Simulation summary

crystal  symmetry  system  method  remark  result  experimental value
Ge3Si  P-3m1  +1.6% uniaxial strain along [0001], other dimensions held  PET-OMAD-S (machine-learned potential)  -  energy relative to the unstrained structure 2.594 meV per atom; uniaxial stress σ (positive in tension) 2.289 GPa  -
RuNbO₄  Cmmm, No. 65  -  MACE-MPA-0 (machine-learned potential)  -  Voigt–Reuss–Hill shear modulus 58.79 GPa; Young's modulus E in the Hill approximation 160.9 GPa; Hill-averaged Poisson ratio 0.368; longitudinal sound speed in the polycrystalline material 6.785 km/s; shear sound speed (polycrystalline) 3.099 km/s; θD^el 458.5 K  -
ordered In₀.₄Ga₀.₂Al₀.₄Sb  Imm2, No. 44  -  TPSS  -  computed direct gap Eg,dir 0.262 eV  -
ilmenite CdSnO3  R-3  -1.5% biaxial strain in the (0001) plane  GGA-PBEsol  -  electron band mass 0.17 m₀  -
SnSi₂O₆  C222, No. 21  -  r²SCAN  -  mean atomic volume 16 Å³/atom  -
NbPO5  P4/nmm  -1% biaxial strain in the (001) plane  GGA-PBE  without LO-TO splitting  maximum zone-center phonon frequency (no LO-TO splitting) 1150 cm-1  -
Mn₂AsBr  P3m1, No. 156  -  TPSS  -  magnetization M 0.0 Bohr magnetons per atom  -
ordered YCI₀.₅Br₀.₅  -  ultrathin sheet, -3% in-plane uniaxial strain perpendicular to the shortest lattice vector  GGA-PBE  -  energy relative to the unstrained structure 4.201 meV per atom; uniaxial stress as force per unit width (positive for tension) -1.669 N/m  -
Ga₂AlSb₃  P3m1, No. 156  -  r²SCAN  -  frequency of the lowest Γ-point optical mode (negative values denote imaginary frequencies) 39.16 cm-1  -
ordered Hf₀.₂₅Zr₀.₂₅Ti₀.₅GeSi  C222, No. 21  +0.75% uniaxial strain parallel to [010]  GGA-PBEsol  -  mean atomic volume 16 Å³/atom  -
cubic perovskite CaZrO₃  -  -  GGA-PBE  -  incompressibility 155 GPa  CaZrO3 (GdFeO3-type perovskite, Pnma): bulk modulus = 154 GPa (isothermal, from high-pressure compression)
CdFe₂O₄  I4₁/amd, No. 141  (001) in-plane biaxial strain of +1%  GGA-PBE  -  maximum site-projected spin moment 3.758 μB  -